Computed values

crystal, space group, system, theory, remark, ⁹¹Zr isotropic hyperfine coupling constant [MHz]
monoclinic ZrO2, -, "Al_Zr-Ga_Zr pair, charge -1, spin 1/2, about C1 symmetry, nucleus: Zr with 7 O at 2.05 to 2.28 Å, 3.44 Å from the atom with the most spin", DD-PBE0 on HSE06 geometries, this charge is never the stable one; the isotropic part is numerically unsure by about 3 MHz; the isotropic part lacks core polarization, 2.22
HfZrO4, Pc, "Al_Zr-W_Hf pair, polar orthorhombic phase, Hf and Zr in alternate (001) planes, charge +2, spin 1/2, about C1 symmetry, nucleus: Zr with 7 O at 2.05 to 2.53 Å, 2.53 Å from the atom with the most spin", DD-PBE0 on HSE06 geometries, the isotropic part is numerically unsure by about 3 MHz; the isotropic part lacks core polarization, 3.97